Compound	Space group	Case	Theory	Remark	Result
gaseous AlMe(SMe)	-	name: (methanethiolato)(methyl)aluminium	G0W0@ωB97X-D3(BJ)//ωB97X-D3(BJ)	not checked against measurements	binding energy of occupied level 1, counted from the highest, with levels of like energy grouped 7.6 eV; binding energy of occupied level 2, counted from the highest, with levels of like energy grouped 9.3 eV; binding energy of occupied level 3, counted from the highest, with levels of like energy grouped 10.0 eV; binding energy of occupied level 4, counted from the highest, with levels of like energy grouped 10.4 eV; binding energy of occupied level 5, counted from the highest, with levels of like energy grouped 11.6 eV; binding energy of occupied level 6, counted from the highest, with levels of like energy grouped 12.0 eV
wurtzite gallium mononitride	P6_3mc	rhenium dopant on a gallium site (Re_Ga), charge +2, spin 1, about C3v symmetry, nucleus: Ga with 4 N at 1.92 to 2.04 Å, 3.21 Å from the atom with the most spin, mean of 3 alike	HSE06	-	C_Q(⁶⁹Ga) 31.5 MHz; asymmetry parameter of the electric-field-gradient (EFG) tensor 0.28; net unpaired spin inside the atomic Voronoi polyhedron 0.014 electrons; net s-electron spin within the atom's projector augmented-wave sphere 0.005 electrons; p-orbital spin population in the atom's PAW sphere 0.010 electrons; atomic d spin population ρ_d (PAW sphere) 0.002 electrons
amorphous ternary oxide containing indium and gallium in a mole ratio of 3 to 1	-	In atom (bonded to 6 O at 2.03 to 2.33 Å), defect-free, quenched sample 8	HSE06 on r2SCAN geometries	such values missed their lab check, which had only other elements; a learned potential made the glass	¹¹⁵In quadrupole coupling C_Q (eQV_zz/h) 193 MHz
low-density a-InGaZnO4 model with ρ = 5.24 g·cm⁻³	-	Zn atom (neighbours O at 1.94, 2.05 and 2.09 Å; H at 1.54 Å; nearest metal Ga at 2.70 Å; 1.54 Å from the defect) at an O vacancy with one H 2.5 Å away (charge -1; as H on metal; the missing O was bonded to 2 In and 2 Zn; the metals nearest to the vacant site are In at 1.7 Å, Zn at 1.8 Å, In at 2.1 Å, Zn at 2.3 Å and Ga at 3.4 Å)	LAK ΔSCF on r2SCAN geometries	not checked against measurements; a learned potential made the glass; it may ionize in a larger cell; metals trap two of the electrons, and in HSE06 such forms are almost never as stable as charge +1; without the cell's charged background, about 0.2 eV higher per unit of positive charge	XPS chemical shift ΔE_b of the Zn 2p level relative to its mean in the defect-free film -0.59 eV
4H-carborundum	-	scandium dopant on a silicon site next to a silicon antisite on the carbon site (Sc_Si–Si_C), 4H polytype, charge 0, spin 1/2, on the quasi-cubic site of C and the quasi-cubic site of Si, about C3v symmetry, nucleus: Si with 3 Si at 2.17 to 2.18 Å and 1 Sc at 2.53 Å, part of the defect and with the most spin	r2SCAN on HSE06 geometries	the isotropic part lacks core polarization	isotropic part of the ²⁹Si hyperfine tensor -149 MHz; ²⁹Si anisotropic hyperfine parameter b (with A∥ = a + 2b) -65.3 MHz
tetragonal SrTiO3	I4/mcm	Au on Ti's site, charge -2, spin 1/2, about C1 symmetry, nucleus: Ti with 6 O at 1.84 to 2.09 Å, 3.92 Å from the atom with the most spin	r2SCAN on HSE06 geometries	this charge is never the stable one; some of the distortion may be the host's own	net unpaired spin inside the atomic Voronoi polyhedron 0.025 electrons
amorphous ternary oxide containing indium and gallium in a mole ratio of 1 to 2	-	O atom (bonded to 1 In and 2 Ga; to 2 In and 2 Ga without the defect; 2.51 Å from the defect) at an O vacancy (charge +2; the missing O was bonded to 1 In and 2 Ga; nearest metals Ga at 2.4 Å, In at 2.5 Å, Ga at 2.5 Å, In at 3.1 Å and Ga at 3.6 Å)	LAK on r2SCAN geometries	such values missed their lab check; a learned potential made the glass; includes a lasting rearrangement of the glass	¹⁷O C_Q 5.00 MHz
thermal ALD of Mo2N on Mo/N-terminated β-Mo2N(001) from MoH2Cp2, then N2H4	-	doses: 10 Pa for 2 s then 100 Pa for 10 s, with 5 s purges	a mean-field microkinetic model on rev-vdW-DF2 (worse than guessing on published processes)	this model missed its lab check; the model lacks some of a nitride's states, so a lack of growth may be false; the precursor already loosens a ligand as it lands; the model has no sink for the precursor's carbon, so any that stays limits growth; saturation is unsure, as dense layers rebuild the surface; no growth of Mo2N, with solid C favoured; that may be false, as this functional puts deposition too far uphill	net Mo gain per ALD cycle at a substrate temperature of 400 °C 0.00 atoms/nm²; net N gain per ALD cycle at a substrate temperature of 400 °C 0.00 atoms/nm²
(110) face of bare tantalum	-	ordered monolayer of the carboxylic acid C13H23F3O2 (R-COOH → RCOO* + ½ H2, R = 12,12,12-trifluorododecyl), 3.26 molecules per nm², 1 per cell	r2SCAN+rVV10 on rev-vdW-DF2 geometries	not checked against measurements	work function Φ of the uncoated substrate 5.00 eV
reaction HfHCp(NH)* → HfCp(NH)* + H* on Hf/N-terminated HfN(100)	-	-	rev-vdW-DF2	this method puts whole depositions too far uphill	surface reaction energy ΔE, each adsorbate in its own cell 0.77 eV
shorted FeCAP made of (001)-oriented Pca21 Hf0.5Zr0.5O2 and W(110) electrodes	-	8 cation planes thick, ordered alloy, bcc W strained to fit the film, abrupt single-domain model, polarization counted from cubic fluorite, polarized from bottom to top, with one added H atom between cation planes 7 and 8 from the bottom, one per 79 Å², neutral cell	LDA on r2SCAN+rVV10 geometries	not checked against measurements	added-H formation energy with H2 at 0 K as reference, no corrections 0.45 eV
iridium	Fm-3m	(111) cleavage through a layer of substitutional W on Ir sites, 3.91 W per nm² or 1 per 4 primitive cells of the plane, neutral cell, cut between atomic planes 2.22 Å apart	r²SCAN	-	decohesion stress at 0.25 Å opening without atomic relaxation 38.4 GPa; decohesion stress at 0.45 Å opening without atomic relaxation 44.6 GPa; decohesion stress at 0.65 Å opening without atomic relaxation 41.3 GPa; decohesion stress at 0.9 Å opening without atomic relaxation 32.8 GPa; decohesion stress at 1.4 Å opening without atomic relaxation 16.6 GPa; decohesion stress at 2.2 Å opening without atomic relaxation 4.59 GPa